Simulation summary

Task: estimate the PBEsol+SOC result for Ti2Co3Al (P4/mmm, #123).
Answer: calculated electronic band gap 0.0 eV

Q: What does HSE06 hybrid DFT give for Ga2In4AsSb5 (Pmm2, #25)?
A: The calculated electronic band gap is 0.2 eV.

Task: estimate the PBEsol+D3 result for C28H14Cl2N4 (P-1) (+1.5% biaxial strain in the (001) plane) (remark: doubtful: the gap is so narrow that the bands may be crossed or inverted).
Answer: calculated electronic band gap 0.1 eV

Q: What does DFT (PBEsol) give for SnSiO4 (Cmmm)?
A: The calculated electronic band gap is 2.1 eV.

Q: What does r²SCAN+D3(BJ) give for La3Al15Ti5O37 (Cc, #9) (remark: doubtful: the cell isn't fully relaxed)?
A: The calculated electronic band gap is 1.7 eV.

Task: estimate the r2SCAN meta-GGA result for Ru3Pd3Al5In (Cmm2, #35).
Answer: calculated electronic band gap 0.0 eV

Task: estimate the HSE06 hybrid DFT result for HfNbTaTiC4 (P-1, #2) ((100) in-plane biaxial strain of -2.4%).
Answer: calculated electronic band gap 0.0 eV

Task: estimate the rVV10 result for C10H6Br2AgI4N2 (P-1, #2) (3 GPa) (remark: doubtful: it relaxed to a cell whose proportions differ from the given one's by over 8%).
Answer: calculated electronic band gap 0.0 eV

Q: What does HSE03+SOC give for Au5Zn3 (P4/mmm, #123)?
A: The calculated electronic band gap is 0.0 eV.

Q: What does HSE06 hybrid DFT give for Hf3CoNi2Si3 (P3m1, #156)?
A: The calculated electronic band gap is 0.0 eV.

Task: estimate the PBE0 result for CuZnHgBS4 (I-4, #82).
Answer: calculated electronic band gap 2.6 eV

Q: What does DFT (PBEsol) give for Fe7Rh3PdNi3 (P4mm, #99)?
A: The calculated electronic band gap is 0.0 eV.

Q: What does r²SCANh give for rubidium hexafluoromanganate(IV) (P63mc, #186) (ferromagnetic (0001) planes stacked antiferromagnetically)?
A: The calculated electronic band gap is 5.0 eV.

Task: estimate the rev-vdW-DF2 result for tetrafluoroethylene (P21/c, #14).
Answer: calculated electronic band gap 4.8 eV

Task: estimate the GW (G₀W₀@r²SCAN) result for BaAl2HfO6 (R32, #155).
Answer: calculated electronic band gap 5.1 eV

Task: estimate the HSE06 hybrid DFT result for 87R-silicon carbide (R3m, #160) ((11-20) in-plane biaxial strain of +2.4%).
Answer: calculated electronic band gap 2.6 eV
Experiment gives unstrained SiC (4H, P63mc) a band gap of 3.3 eV.

Task: estimate the mTASK result for BiSbS4 (P-1, #2).
Answer: calculated electronic band gap 1.8 eV

Task: estimate the HSE06 hybrid DFT result for Ba2GeS3 (C2/c).
Answer: calculated electronic band gap 2.9 eV

Q: What does DFT-LDA give for Zr4PSe5 (C2/m, #12) ((001) in-plane biaxial strain of +0.8%)?
A: The calculated electronic band gap is 0.0 eV.

Q: What does MN15-L give for Ti4VAl3 (I4/mmm, #139) (keeping the Ti4VGa3 lattice)?
A: The calculated electronic band gap is 0.0 eV.

Q: What does optB88-vdW give for a two-dimensional (2D) nanosheet of FeCoPI (biaxially strained in plane by +3%)?
A: The calculated electronic band gap is 0.0 eV.

Q: What does r2SCAN meta-GGA give for silica (P6322, #182) (uniaxially strained by -0.8% along [11-20])?
A: The calculated electronic band gap is 6.2 eV.
In experiments on unstrained SiO2 (phase not stated), the band gap is 9.0 eV (300 K).

Task: estimate the HSE06+D3 result for TiS2Br2 (C2/m, #12).
Answer: calculated electronic band gap 2.0 eV

Task: estimate the r2SCAN meta-GGA result for MnRuZnGa (F-43m, #216) (AFM ↑↑↓↓).
Answer: calculated electronic band gap 0.0 eV